Calculated properties

crystal, case, method, remark, result
"O vacancy next to 2 substitutional N on 2 neighboring O sites, near the interface of amorphous HfO2 on amorphous SiO2", "z = 0.3 Å into amorphous HfO2, with z = 0 at interface 1", hybrid DFT (HSE06), one site in one model; this method missed its lab check, "isotropic N-14 hyperfine coupling constant of the atom with the largest spin density, charge state +1 28.6 MHz"
near-interface V_Ga for SiO2 on polar-face GaN, "1.2 Å deep in GaN from interface 2, the N-polar (000-1) face of GaN in contact with SiO2, 4-fold N coordinated", hybrid DFT (HSE06), one site in one model; this method missed its lab check, "isotropic N-14 hyperfine coupling constant of the atom with the largest spin density, charge state +4 36.9 MHz"